Simulation summary

* surface step SiHCl3(ads) → SiCl3(ads) + H(ads) on CsCl-structured RuSi(110) with mixed Ru/Si termination: harmonic transition-state theory on RPBE//rev-vdW-DF2 (remark: the path may rise further; it probably has a faster way to split; only an estimate, as no saddle converged) log₁₀(k_−1/s⁻¹), reverse step, per site with θ = 1 for each reacting adsorbate, T = 300 °C 3.2, log10 of the reactive uptake coefficient per gas-surface collision at T = 300 °C -8.0
* the reaction HCl* + O* → OH* + Cl* on Al-terminated γ-TiAl(110): harmonic transition-state theory on optB88-vdW//rev-vdW-DF2 (remark: the same calculation in rev-vdW-DF2 missed its lab check on barriers; a lower minimum than the products' lies just after the saddle) log₁₀(k_−1/s⁻¹), reverse step, per site with θ = 1 for each reacting adsorbate, T = 300 °C 10.6
* decomposition of chemisorbed or physisorbed HCN to surface-bound CN and H on Al/Sc-terminated Al3Sc(111): harmonic transition-state theory on rev-vdW-DF2 (remark: this method missed its lab check on barriers; the surface itself rearranges) log₁₀(k_−1/s⁻¹), reverse step, per site with θ = 1 for each reacting adsorbate, T = 300 °C 3.4
* O2* → 2 O* on acac-precovered Ir(111) (3.1 acac/nm²), 1.61 nm² cell, acac: acetylacetonate: harmonic transition-state theory on optB88-vdW//rev-vdW-DF2 (remark: the same calculation in rev-vdW-DF2 missed its lab check on clean surfaces' barriers; the layer rearranges into a lower form than its reference; the layer has a lower arrangement that the search missed; the barrier may be far too high, as the path may not begin at the reactant's lowest pose; counts from the reactant's rearranged layer; the top may be too high, as its layer is in a higher form than the reactant's; the search may have missed a lower arrangement of the layer) log₁₀(k_−1/s⁻¹), reverse step, per site with θ = 1 for each reacting adsorbate, T = 300 °C -8.5
* the reaction Ti(NH2)I4* → TiI4* + NH2* on N/Ti-terminated TiN(100): harmonic transition-state theory on RPBE//rev-vdW-DF2 (remark: an adsorbed state has a lower form, perhaps behind a barrier; a lower minimum than the products' lies just after the saddle) log₁₀(k_−1/s⁻¹), reverse step, per site with θ = 1 for each reacting adsorbate, T = 300 °C 9.9
* the reaction Cl2* → 2 Cl* on Si-terminated C49-TiSi2(021) (axes a < c < b): harmonic transition-state theory on r²SCAN+rVV10//rev-vdW-DF2 (remark: the same calculation in rev-vdW-DF2 missed its lab check on barriers; no saddle, as the path falls straight to the products; a reactant or product has no intact minimum) log₁₀(k_−1/s⁻¹), reverse step, per site with θ = 1 for each reacting adsorbate, T = 300 °C -23.1
* reaction Ti(N(CH3)2)2Cl* → Ti(N(CH3)2)Cl* + N(CH3)2* on Al-terminated Al3Ti(110): harmonic transition-state theory on RPBE//rev-vdW-DF2 (remark: the program warned about an electronic state) log₁₀(k_−1/s⁻¹), reverse step, per site with θ = 1 for each reacting adsorbate, T = 300 °C 5.6
* the reaction SiH2Cl2* → SiHCl2* + H* on Ni(111): harmonic transition-state theory on r²SCAN+rVV10//rev-vdW-DF2 (remark: the same calculation in rev-vdW-DF2 missed its lab check on barriers; it probably has a faster way to split; no saddle, as the path falls straight to the products; a reactant or product has no intact minimum) log₁₀(k_−1/s⁻¹), reverse step, per site with θ = 1 for each reacting adsorbate, T = 300 °C 11.0
* the reaction Al(CH3)2Cl* → Al(CH3)Cl* + CH3* on Co(0001): harmonic transition-state theory on optB88-vdW//rev-vdW-DF2 (remark: the same calculation in rev-vdW-DF2 missed its lab check on barriers; it probably has a faster way to split; only an estimate, as no saddle converged; a reactant or product has no intact minimum) log₁₀(k_−1/s⁻¹), reverse step, per site with θ = 1 for each reacting adsorbate, T = 300 °C -0.4
* reaction NbH3Cp2* + H* → NbH3(Cp)* + CpH* on Si-terminated NbSi2(10-12): harmonic transition-state theory on RPBE//rev-vdW-DF2 (remark: the surface itself rearranges; the saddle is only one stage's, and another may be higher; the barrier may be far too high, as the path may not begin at the reactant's lowest pose; DFT didn't follow the whole path) log₁₀(k_−1/s⁻¹), reverse step, per site with θ = 1 for each reacting adsorbate, T = 300 °C -11.7
* formation of surface-bound CHCHCHCHC from adsorbed cyclo[CCHCHCHCH] on the Si termination of PtSi(011) (lattice constants b < a < c): harmonic transition-state theory on RPBE//rev-vdW-DF2 (remark: the surface itself rearranges) log10 kb(300 °C) in s⁻¹, backward reaction -0.2
* Mo(NH2)Cl* + H* → Mo(NH2)* + HCl* on the Mo/N-terminated β-Mo2N(001) surface: harmonic transition-state theory on RPBE//rev-vdW-DF2 (remark: the saddle is only one stage's, and another may be higher; DFT didn't follow the whole path) log₁₀(k_−1/s⁻¹), reverse step, per site with θ = 1 for each reacting adsorbate, T = 300 °C 10.2
* formation of SiI3* and iPr-amd* from SiI3N(C(CH3)(NCH(CH3)2))(CH(CH3)2)* on the NiSi(111) surface terminated by Ni and Si atoms, iPr-amd: N,N'-diisopropylacetamidinate: harmonic transition-state theory on r²SCAN+rVV10//rev-vdW-DF2 (remark: the same calculation in rev-vdW-DF2 missed its lab check on barriers; only an estimate, as no saddle converged) log₁₀(k_−1/s⁻¹), reverse step, per site with θ = 1 for each reacting adsorbate, T = 300 °C -11.6, log10 of the reactive uptake coefficient per gas-surface collision at T = 300 °C -0.5
* SiIOH_ads → SiOH_ads + I_ads on silicon-terminated tetragonal WSi2(112): harmonic transition-state theory on rev-vdW-DF2 (remark: this method missed its lab check on barriers; a lower minimum than the products' lies just after the saddle) log₁₀(k_−1/s⁻¹), reverse step, per site with θ = 1 for each reacting adsorbate, T = 300 °C 9.5
* the reaction N2H4* → NH2NH* + H* on Rh(111) precovered with 7.9 NH per nm², 1.01 nm² cell: harmonic transition-state theory on RPBE//rev-vdW-DF2 (remark: the layer rearranges into a higher form than its reference, and a lower one may exist) log₁₀(k_−1/s⁻¹), reverse step, per site with θ = 1 for each reacting adsorbate, T = 300 °C 12.3, log10 of the reactive sticking coefficient at 300 °C, neglecting site blocking by the layer -18.4
* N(CH3)2 + N2H4 → HN(CH3)2 + NH2NH reaction with all species adsorbed on Hf/N-terminated HfN(100): harmonic transition-state theory on RPBE//rev-vdW-DF2 (remark: the program warned about an electronic state; a lower minimum than the products' lies just after the saddle) log₁₀(k_−1/s⁻¹), reverse step, per site with θ = 1 for each reacting adsorbate, T = 300 °C 11.9
* reaction of adsorbed NH3 with adsorbed Br to give adsorbed NH2 and HBr on the Si-terminated hexagonal MoSi2(10-11) surface: harmonic transition-state theory on rev-vdW-DF2 (remark: this method missed its lab check on barriers) log₁₀(k_−1/s⁻¹), reverse step, per site with θ = 1 for each reacting adsorbate, T = 300 °C 7.4
* loss of I from the adsorbed amidinate complex Al(Me-amd)I to form Al(Me-amd)* + I* on RhAl(110) with a mixed Al–Rh top layer, Me-amd: N,N'-dimethylacetamidinate: harmonic transition-state theory on rev-vdW-DF2 (remark: this method missed its lab check on barriers) log₁₀(k_−1/s⁻¹), reverse step, per site with θ = 1 for each reacting adsorbate, T = 300 °C 8.9
* the reaction MoOCl4* + SiH3* → MoOCl3* + SiH3Cl* on Si-terminated Mo5Si3(110): harmonic transition-state theory on r²SCAN+rVV10//rev-vdW-DF2 (remark: the same calculation in rev-vdW-DF2 missed its lab check on barriers; a bond is so stretched that an adsorbate may be little more than its pieces; further bonds break past the saddle) log₁₀(k_−1/s⁻¹), reverse step, per site with θ = 1 for each reacting adsorbate, T = 300 °C -5.6
* the reaction cyclo[CH2CH2CH2CH2CH2]* → cyclo[CH2CH2CH2CH2CH]* + H* on Mo(111): harmonic transition-state theory on RPBE//rev-vdW-DF2 log₁₀(k_−1/s⁻¹), reverse step, per site with θ = 1 for each reacting adsorbate, T = 300 °C 7.3, log10 of the reactive uptake coefficient per gas-surface collision at T = 300 °C -10.5
* breakdown of Al(CH2CHCH2)(CH3)2 already adsorbed on Al/Co-terminated CoAl(110) into Al(CH2CHCH2)(CH3)* and CH3*: harmonic transition-state theory on r²SCAN+rVV10//rev-vdW-DF2 (remark: the same calculation in rev-vdW-DF2 missed its lab check on barriers; the path may not begin at the reactant's pose; the slab's lower magnetic state isn't used) log₁₀(k_−1/s⁻¹), reverse step, per site with θ = 1 for each reacting adsorbate, T = 300 °C 4.5, log10 of the reactive uptake coefficient per gas-surface collision at T = 300 °C 0.0
* the reaction Cu(CH3N(CH3)CH2CH(CH2)O)(dmap)* → Cu(dmap)* + CH3N(CH3)CH2CH(CH2)O* on Al-terminated θ-CuAl2(001), dmap: 1-dimethylamino-2-propoxide: harmonic transition-state theory on optB88-vdW//rev-vdW-DF2 (remark: the same calculation in rev-vdW-DF2 missed its lab check on barriers; the surface itself rearranges; the barrier may be too low, as DFT didn't follow the whole path) log₁₀(k_−1/s⁻¹), reverse step, per site with θ = 1 for each reacting adsorbate, T = 300 °C 0.7
* NH3(a) + I(a) → NH2(a) + HI(a) on Al3Ta(110) (Al-terminated): harmonic transition-state theory on r²SCAN+rVV10//rev-vdW-DF2 (remark: the same calculation in rev-vdW-DF2 missed its lab check on barriers) log₁₀(k_−1/s⁻¹), reverse step, per site with θ = 1 for each reacting adsorbate, T = 300 °C 9.9
* NH2* + O* → NH* + OH* on the Si-terminated IrSi(011) surface (b < a < c): harmonic transition-state theory on RPBE//rev-vdW-DF2 log₁₀(k_−1/s⁻¹), reverse step, per site with θ = 1 for each reacting adsorbate, T = 300 °C 12.1
* the reaction Ta(NH2)Br4* + H* → Ta(NH2)Br3* + HBr* on N-terminated ε-TaN(10-11): harmonic transition-state theory on rev-vdW-DF2 (remark: this method missed its lab check on barriers; a reactant or product has no intact minimum) log₁₀(k_−1/s⁻¹), reverse step, per site with θ = 1 for each reacting adsorbate, T = 300 °C -3.2
* Al/Ir-terminated IrAl(110): AlH3(N(CH3)3)* -> AlH3* + N(CH3)3*: harmonic transition-state theory on r²SCAN+rVV10//rev-vdW-DF2 (remark: the same calculation in rev-vdW-DF2 missed its lab check on barriers; a bond is so stretched that an adsorbate may be little more than its pieces; it probably has a faster way to split) log₁₀(k_−1/s⁻¹), reverse step, per site with θ = 1 for each reacting adsorbate, T = 300 °C 7.4
* the reaction SiHI* → SiI* + H* on Co/Si-terminated CoSi(100): harmonic transition-state theory on optB88-vdW//rev-vdW-DF2 (remark: the same calculation in rev-vdW-DF2 missed its lab check on barriers) log₁₀(k_−1/s⁻¹), reverse step, per site with θ = 1 for each reacting adsorbate, T = 300 °C 12.5
* reaction TaH3Cp2* → TaH3(Cp)* + (Cp)* on Si-terminated TaSi2(10-12): harmonic transition-state theory on rev-vdW-DF2 (remark: this method missed its lab check on barriers; the surface itself rearranges; it probably has a faster way to split; DFT didn't follow the whole path) log₁₀(k_−1/s⁻¹), reverse step, per site with θ = 1 for each reacting adsorbate, T = 300 °C -4.9
* reaction Ru(cod)(CO)3* → Ru(cod)(CO)2* + CO* on Ru(0001), cod: 1,5-cyclooctadiene: harmonic transition-state theory on RPBE//rev-vdW-DF2 (remark: the saddle is mainly another motion than the bond's breaking) log₁₀(k_−1/s⁻¹), reverse step, per site with θ = 1 for each reacting adsorbate, T = 300 °C 5.0, log10 of the reactive uptake coefficient per gas-surface collision at T = 300 °C 0.0
* reaction Cu(CF3C(O)CC(CF3)O)(vtms)* → Cu(vtms)* + CF3C(O)CC(CF3)O* on Cu(111), vtms: vinyltrimethylsilane, SiC5H12: harmonic transition-state theory on RPBE//rev-vdW-DF2 (remark: a lower minimum than the products' lies just after the saddle; no saddle was found on the path) log₁₀(k_−1/s⁻¹), reverse step, per site with θ = 1 for each reacting adsorbate, T = 300 °C 11.3
* NH2(a) + O(a) → NH(a) + OH(a) on RuAl(100) (Al-terminated): harmonic transition-state theory on optB88-vdW//rev-vdW-DF2 (remark: the same calculation in rev-vdW-DF2 missed its lab check on barriers) log₁₀(k_−1/s⁻¹), reverse step, per site with θ = 1 for each reacting adsorbate, T = 300 °C 12.8
* dissociation of adsorbed WHCl5 into adsorbed WCl5 and H on W(110): harmonic transition-state theory on RPBE//rev-vdW-DF2 (remark: the saddle is mainly another motion than the bond's breaking) log₁₀(k_−1/s⁻¹), reverse step, per site with θ = 1 for each reacting adsorbate, T = 300 °C 0.6